Q: What does rev-vdW-DF2 give for the reaction Ru(Cp)* + O* → Ru(cyclo[CCHCHCHCH])* + OH* on Ru(10-11)?
A: The C-H bond length in the transition state (breaking bond) is 1.47 Å, the d(H–O) at the transition state for the incipient bond is 1.17 Å, the ν‡ (magnitude of the imaginary frequency, fixed slab) is 1224 cm^-1, the total net Bader charge of the adsorbed species in the TS geometry is -0.75 e and the E_ZPE(TS) − E_ZPE(IS) is -0.18 eV.